First-principles data

crystal & symmetry & system & theory & remark & result & measured \\
\hline
trigonal Cu2In2Sb & P-3m1 & - & DFT-r2SCAN & - & ΔE_f 0.10 eV/atom & - \\
orthorhombic CaSnZnSb2 & Cmc21 & - & PET-MAD-S 1.6 (machine-learned potential) & doubtful: it relaxed to a cell whose proportions differ from the given one's by over 8% & shear modulus (VRH average) 18.71 GPa; Young's modulus (Voigt–Reuss–Hill average) 48.48 GPa; ν_H 0.296; longitudinal wave velocity of the polycrystalline aggregate 3.408 km/s; isotropic aggregate V_S 1.835 km/s; elastic-constant Debye temperature T_D 201.0 K & - \\
orthorhombic CoAsS & Pmn21 & shear strain of +2.4% between the [010] and [001] directions & DFT-PBEsol & - & near-Fermi-level density of states (DOS, window half-width ≈ 0.2 eV) 0.088 states/eV per atom; strain energy 3.490 meV per atom; τ 3.265 GPa & - \\
rhombohedral CdZn4S3Te2 & R3m & under biaxial strain of +0.75% in the (11-20) plane & DFT-r2SCAN & without LO-TO splitting & highest phonon wavenumber at q = 0 (without LO–TO splitting) 327 1/cm & - \\
hexagonal BaPtTe & P-6m2 & - & r2SCAN+rVV10 & doubtful: it includes the strain energy of another functional's geometry & ΔE_f -1.30 eV/atom & - \\
rhombohedral Sc2S3 & R-3 & - & DFT-HSE06 & - & calculated minimum direct band gap 2.831 eV & Sc2S3 (Fddd): band gap 2.8 eV \\
monoclinic CaP3 & C2/m & keeping the BaP3 lattice & DFT-PBEsol & without LO-TO splitting & highest phonon wavenumber at q = 0 (without LO–TO splitting) 412 1/cm & - \\
Rh2PdSi2 & P4/mbm & - & TM & - & near-Fermi-level density of states (DOS, window half-width ≈ 0.2 eV) 0.398 states/eV per atom & - \\